Simulation summary

formula  symmetry  system  functional  result
SnVO2  C2/m  -  r2SCAN+U  distance between the nearest vanadium and oxygen atoms 2.02 Å; distance between the nearest tin and oxygen atoms 2.29 Å
Rb4Mg3H10  Cmce, No. 64  Sc atom occupying a Mg lattice site (Sc_{Mg}), on the 8f position with (x, y, z) = (0, 0.12, 0.84)  r2SCAN with HSE06 band edges  number of unpaired spins in charge state +1 0.00; number of unpaired spins in charge state 0 1; number of unpaired spins in charge state -1 2
Hg2Ge2AsP3  C2  (20-1) surface, ending in P over Ge  DFT (r2SCAN)  WF 5.44 eV
C6H3Cl2OTl  P21/c  self-trapped electron  r2SCAN+rVV10  E_ST 0.36 eV; level position below the CBM 1.16 eV; energy cost of the lattice distortion 0.80 eV; migration barrier 0.06 eV